rutile GeO$_2$ (P42/mnm) doped with W on 4.17% of the Ge sites (1.5×10²¹ cm⁻³), supercell with periodic neutral dopants, lattice constants from r2SCAN for the undoped host, mmm site, no spin-orbit | LAK on r2SCAN geometries (remark: not checked against measurements; another form is close in energy, and other methods may prefer it) | mean position of the minority-spin W d resonance in the conduction band with respect to the valence band top 4.91 eV | bottom of the W d level in the conduction band in the minority-spin channel, referenced to the valence band maximum 4.36 eV | E$_{top}$(W d, minority spin, in CB) − E$_{VBM}$ 5.55 eV | fractional occupation of the conduction-band W d level in the minority spin channel 0.0 % | W site projection of the spin-minority W d-derived conduction-band state 65 %